Formula	Symmetry	System	Theory	Result
Ba2Cr4As4N	Pmmm	no spin	r²SCAN	density of states within about 0.4 eV of the Fermi level 0.861 states/eV per atom; energy relative to the ferromagnetic start 719.7 meV per Cr atom
tetragonal Cu₃NiTa₁₂	I4/mmm, no. 139	-	TASK	density of states within about 0.4 eV of the Fermi level 0.783 states/eV per atom
trigonal CHfNbS	P3m1, no. 156	-	PBEsol	density of states within about 0.4 eV of the Fermi level 0.341 states/eV per atom; energy relative to the P-6m2 order 4.427 meV/atom
NbRu3O8	C2/m	+1% biaxial strain in the (001) plane	PBEsol	density of states within about 0.4 eV of the Fermi level 0.704 states/eV per atom; energy relative to the unstrained cell 1.276 meV/atom; mean in-plane stress, positive in tension 2.169 GPa